First-principles data

- gas-phase oxidative addition NbCp(CO)3 + HI → NbHCpI(CO)3: ωB97X-D3(BJ) internuclear distance R(I-H) of the ruptured bond in the reaction product 3.01 Å, I–H Mayer bond order in the product (broken bond) 0.00, newly formed Nb–I bond distance in the product 2.83 Å, Mayer's bond order for the new niobium-iodine bond in the reaction product 0.94, newly formed Nb–H bond distance in the product 1.79 Å, Mayer's bond order for the new niobium-hydrogen bond in the reaction product 0.78
- 4H-CSi [P63mc], pair made of a vanadium-on-Si substitution and a Cl-on-C substitution, on the quasi-cubic site of C and the quasi-cubic site of Si, net spin 2 μB at charge +2 and 3 μB at charge +1: r2SCAN (remark: the spin is unsure; such values missed their lab check) PL band width W(0 K) for hole capture by the +1 state 0.46 eV
- MgSe4Zn3 [P-43m], C-on-Zn substitution (CZn), atomically ordered alloy: r2SCAN with HSE06 band edges (remark: a charge may not be stable; the host's gap may be too narrow) (-1/-2) level relative to the valence band maximum 2.44 eV, (-1/-2) level's depth below the conduction band minimum 0.20 eV, (-2/-3) level relative to the valence band maximum 2.60 eV, (-2/-3) level's depth below the conduction band minimum 0.04 eV
- amorphous mixed oxide of indium, gallium and zinc in the atomic proportions 5:1:3, Zn atom (bonded to 4 O; 3.96 Å from the defect) at interstitial H (charge -1; as H on metal; nearest metals In at 1.8 Å, In at 1.9 Å, Zn at 2.7 Å, Zn at 3.4 Å and In at 3.4 Å): r2SCAN (remark: not checked against measurements; a learned potential made the glass; usually not the lowest form at this charge; includes a lasting rearrangement of the glass; without the cell's charged background, about 0.2 eV higher per unit of positive charge; with the core hole its sign may differ) initial-state Zn 1s core-level binding energy shift relative to the Zn average in the defect-free film -0.20 eV, initial-state chemical shift of the Zn 1s XPS binding energy from the same atom's defect-free value -0.37 eV
- H_i near the HfO2/InAs(001) interface with In termination, 4.7 Å into the amorphous HfO2 from interface 2, the lower cation-terminated (001) face of InAs against HfO2, bonded to 1 O at charge +1, bonded to 2 Hf at charge -1, Fermi level at the VBM of InAs, against H2 molecules: HISS (remark: one site in one model; not checked against measurements) defect formation energy in charge state +1 -0.69 eV, defect formation energy in charge state 0 2.38 eV, defect formation energy in charge state -1 2.00 eV
- gaseous Fe(C2Me2)(CO)4, name: (2-butyne)tetracarbonyliron: ωB97M-V without VV10//ωB97X-D3(BJ) total dipole moment 2.23 D
- perovskite-phase SrHfO3 with 2 indium substituted for hafnium and 1 oxygen vacancy for every 8 formula units, lowest-energy ordering sampled, stress-free Pm structure, pseudocubic axes labeled so that a ≤ b ≤ c: LDA (remark: the same calculation in r2SCAN+rVV10 missed its lab check) soft-mode frequency (E ∥ a) 196 cm-1, soft TO mode frequency for E ∥ b 256 cm-1, soft phonon frequency for polarization along c 222 cm-1, relative contribution of the soft mode to the lattice dielectric constant along a 0.34, fraction of the b-axis ionic permittivity due to the soft mode 0.10, soft-mode dielectric strength normalised to the sum over all polar phonons (E ∥ c) 0.12
- Hf0.5Zr0.5O2 (polar orthorhombic Pca2₁) doped with Ca on 6.25% of the cation sublattice and charge-balanced by vacancies on 3.12% of O sites, (001) thin film, in-plane biaxial strain -2%, one Hf15Zr15Ca2O62 quasirandom supercell, homogeneous ferroelectric switching along the polar/spacer layer-exchange path: r2SCAN+rVV10 (remark: this method missed its lab check; real films switch at far lower fields) intrinsic Ec from the steepest slope of the path (forward) 8.8 MV/cm, intrinsic coercive field from the maximum slope of the switching path, backward 3.5 MV/cm
- ferroelectric orthorhombic HfO2, vacancy-Sc pair (VO–ScHf), charge +2, spin 1/2, on the O site with 3 Hf at a mean 2.10 Å, about C1 symmetry, nucleus: O with 2 Hf at 2.06 to 2.18 Å and 1 Sc at 2.09 Å, 2.73 Å from the atom with the most spin: r2SCAN on HSE06 geometries (remark: the electron may be partly the host's own; the sign means little, as η is near 1) e²qQ/h for ¹⁷O -1.06 MHz
- gas-phase ligand-exchange reaction TaF5 + In(CH3)3 → Ta(CH3)F4 + In(CH3)2F: r2SCAN-D4//ωB97X-D3(BJ) (remark: not checked against measurements) singlet TS enthalpy at 298 K with respect to the isolated reactants (step 2 of 2) -58.6 kJ/mol
- w-AlN, vanadium-on-Al substitution, charge 0, spin 1, about C3v symmetry, nucleus: Al with 4 N at 1.88 to 1.90 Å, 3.05 Å from the atom with the most spin, mean of 3 alike: PBEsol on HSE06 geometries e²qQ/h of ²⁷Al 1.81 MHz, N↑ − N↓ in the atom's Voronoi cell 0.006 electrons
- the first transition state in the aqueous cleavage of the Si-Si bond of SiF3-SiH3 (a cluster model of silicon) by acid hydrolysis with H3O⁺, 3 further explicit waters, etchant at 1 mol/L, associative path; at this point: Si-O forms and H transfer: B3LYP-D4/C-PCM internuclear distance of the scissile Si–Si bond to the leaving group 2.345 Å, absolute value of the imaginary frequency 179 cm-1, forming Si–O bond distance 2.310 Å, entering group–reaction centre–leaving group angle 178 deg
- CMo [P-6m2], Ca-on-Mo substitution (CaMo), chemical potentials bounded by the elemental phases or spontaneous vacancy formation, competing compounds not considered: PBEsol on r2SCAN geometries (remark: not checked against measurements) dissolution energy of Ca from bulk Ca (Mo-rich) 5.29 eV, dissolution energy of Ca from bulk Ca (C-rich) 4.84 eV
- [In(H2PO4)3(H2O)3]⁰(aq), octahedral, singlet, ligand bound by 3 phosphoryl O, protonated at phosphoryl O ×6; ligand, in any protonation state: phosphate: ωB97M-V/SMD//B3LYP-D4 with no outer waters IAO net charge q(In) 1.59 e, average net charge per H2PO4 ligand from IAO population analysis -0.66 e, mean net charge per inner-sphere water molecule in the intrinsic atomic orbital basis 0.13 e, most positive H atomic charge (IAO) 0.442 e
- sapphire (Al2O3), Ca-C pair (CaAl–CO), charge -1, spin 1, about C1 symmetry, nucleus: C with 3 Al at 1.91 to 2.08 Å and 1 Ca at 2.34 Å, part of the defect and with the most spin: DD-PBE0 on HSE06 geometries isotropic HFCC for ¹³C 26.8 MHz, dipolar ¹³C hyperfine coupling constant T (A∥ = a_iso + 2T) -35.7 MHz, N↑ − N↓ in the atom's Voronoi cell 1.512 electrons
- missing Si atom near the interface of SiO2 on the polar faces of 4H-SiC, in the 4H-SiC, 0.7 Å away from interface 1 with SiO2, Si face (0001): HISS (remark: one site in one model; a metastable level in HSE06; includes a wider rearrangement of the stack; its rebonding leaves an atom further out short of a bond; a broken-symmetry spin state; the same calculation in HSE06 missed its lab check) thermodynamic charge-state transition energy (-1/-2) measured from the valence band top of 4H-SiC 2.63 eV
- Ga-Zn-O in the amorphous phase (Ga:Zn at. ratio 1:1), Zn atom (bonded to 4 O; 2.43 Å from the defect) at interstitial H (charge -1; as a hydroxyl; nearest metals Zn at 2.4 Å, Ga at 2.5 Å, Ga at 2.6 Å, Zn at 2.7 Å and Ga at 3.0 Å): r2SCAN (remark: such values missed their lab check; a learned potential made the glass; metals trap two of the electrons; includes a lasting rearrangement of the glass) electric quadrupole interaction constant C_Q(⁶⁷Zn) -22.5 MHz, EFG tensor asymmetry 0.76
- bilayer MoSSe with the Se–Se interface (S–Mo–Se/Se–Mo–S) and AbA BcB stacking, at 1 GPa vertical pressure, sites listed from the bottom up, capitals for anions: optB86b-vdW (remark: not checked against measurements) theoretical band gap Eg 1.25 eV
- α-cristobalite SiO2(101) surface with a single-silanol density of 4.9 nm⁻², reaction O-Cr(C5H5)* + H2O → O-Cr(OH)* + CpH (co-reactant's ligand exchange; following O-H* + CrCp2 → O-Cr(C5H5)* + CpH; the grafted Cr is bonded to one O and one OH of the surface), surface cell area 1.63 nm²: RPBE//r2SCAN+rVV10 (remark: not checked against measurements) pre-reaction adsorption energy, negative when bound -0.50 eV, reaction energy with both reactants and products at infinite separation 0.43 eV, E(adsorbed products) − E(separated reactants), before desorption -0.03 eV, desorption energy of the gas-phase product 0.46 eV
- SiH3CH3* → SiH2CH3* + H* on the Ni/Si-terminated NiSi(010) surface (lattice parameters b < a < c): optB88-vdW//rev-vdW-DF2 (remark: the same calculation in rev-vdW-DF2 missed its lab check; the barrier may be too low, as DFT didn't follow the whole path) forward barrier Ea,fwd, referenced to the adsorbed reactant 0.14 eV, transition-state energy referenced to the vapor-phase reactant -0.65 eV
- Cd single atom on defective free-standing 1H-WSe2 monolayer with a four-atom vacancy (1 W + 3 neighbouring Se) cut from the upper side, adatom site after deposition from below: r2SCAN+rVV10 net atomic charge of Cd from Bader analysis 0.43 e, site-projected moment of Cd (Hirshfeld scheme) 0.00 Bohr magnetons, net spin moment 0.0 Bohr magnetons, d_min(Cd–Se) 2.68 Å, d_min(Cd–W) 2.83 Å
- gas-phase dissociation ScCl2(OtBu)⁺ → ScCl2 + OtBu⁺ (rearranged): ωB97M-V//ωB97X-D3(BJ) (remark: not checked against measurements; unsure, as CCSD(T) disagrees) fragmentation energy at 0 K 1.37 eV
- gaseous Te(NHMe)(NEtMe), name: (ethylmethylamido)(methylamido)tellurium: ωB97M-V//ωB97X-D3(BJ) contribution of tellurium 5p atomic orbitals to the molecular orbital that loses an electron on vertical ionization 88 %, contribution of nitrogen 2p atomic orbitals to the molecular orbital that loses an electron on vertical ionization 7 %, hole-orbital RMS radius (vertical ionisation) 1.8 Å
- Si–N bond scission in aqueous Si(OH)3-NHSi(CH3)3, a molecular model of SiCN, by H2O with the aid of H3PO4, associative pathway, 3 additional explicit waters, etchant concentration 1 mol/L: ωB97M-V/SMD//B3LYP-D4 (remark: this method missed its lab check; in ωB97M-V/SMD it lies below a neighboring minimum, so is no barrier from that side) ΔG‡(TS2, H transfer) measured from the separated reactants at 25 °C 16.3 kJ/mol
- Si dangling bond (backed by two N and one O) with added S near the interface of SiO2 on Si3N4, 0.7 Å from interface 2 on the amorphous Si3N4 side: r2SCAN (remark: one site in one model; its depth differs with its charge; the site was built around H, so may be tight; a lower structure may be missing; not checked against measurements) energy required to remove the S atom to a free atom, with the Fermi level at the VBM of amorphous Si3N4 2.14 eV
- GaInO4Zn [P2/m], vacancy-W pair (VGa–WIn), Ga and Zn ordered in rows, charge -1, spin 1/2, on the In site with 6 O at a mean 2.19 Å, about C1 symmetry, nucleus: O with 1 W at 2.00 Å, 1 Ga at 2.09 Å and 2 In at 2.27 to 2.31 Å, 2.0 Å from the atom with the most spin: r2SCAN on HSE06 geometries (remark: sensitive to the k-mesh; in a test radical the isotropic part was over 25% off the all-electron value) ¹⁷O isotropic hyperfine coupling constant -5.71 MHz, ¹⁷O dipolar hyperfine coupling T (A∥ = a_iso + 2T) -5.26 MHz
- α-Ga2O3 (R-3c) doped with Ti on 6.25% of the Ga sites (2.6×10²¹ cm⁻³), periodic array of neutral dopants, undoped r2SCAN lattice, site symmetry 1, no SOC: r2SCAN (remark: not checked against measurements) theoretical Eg (undoped host) 3.513 eV
- gaseous SbClBr2, name: dibromochloroantimony: binary-encounter-Bethe (BEB) theory on G0W0 levels//ωB97X-D3(BJ) (remark: this method missed its lab check) peak electron-impact total ionization cross section (TICS) 16.5 Å²
- HfO4Zr [Pc], Co-on-Hf substitution (CoHf), polar orthorhombic phase, Hf and Zr in alternate (001) planes, charge -1, spin 2, about C1 symmetry, nucleus: O with 1 Co at 1.86 Å, 1 Hf at 2.19 Å and 1 Zr at 2.23 Å, 1.86 Å from the atom with the most spin: PBEsol on HSE06 geometries ¹⁷O isotropic hyperfine coupling constant -14.8 MHz, ¹⁷O dipolar hyperfine coupling T (A∥ = a_iso + 2T) 2.64 MHz, e²qQ/h for ¹⁷O -1.61 MHz, N↑ − N↓ in the atom's Voronoi cell 0.329 electrons
- fivefold-coordinated site on the α-AlF3 (01-12) surface, ligand transfer F* + TiCl4 → Cl* + TiFCl3, which hands Cl to a top Al atom (originally bonded to 5 F; already with 1 Cl in place of as many F), surface unit cell of 1.92 nm²: RPBE//r2SCAN+rVV10 (remark: r2SCAN+rVV10 missed its lab check on barriers; a higher saddle may lie on the way; no saddle was found; other bonds change too; the barrier may be largely the molecule's release from another site; the ligand ends on another atom) overall energy barrier, desorption included (largest energy rise from any state to any later state) 0.17 eV
- Si2W [I4/mmm], vacancy-mediated migration of Ir, occupying the W lattice site, associated with a missing W atom: r2SCAN QTAIM (Bader) net atomic charge of Ir at the saddle point -1.56 e, m_Ir at the TS 0 Bohr magnetons, relaxation volume at the saddle point 9.4 Å^3, d_min(Ir-Si) at the TS 2.46 Å, d_min(Ir-W) at the TS 2.98 Å
- monoclinic P21/c ZrO2 with 6.25% cation-site In doping and 1.56% of O sites vacant for charge compensation, on a (111) polar-phase template at +2% epitaxial strain, in its own energetically favored orientation, one Zr30In2O63 quasirandom configuration: r2SCAN+rVV10 (remark: not checked against measurements) energy referenced to the polar Pca21 film -9.0 meV per formula unit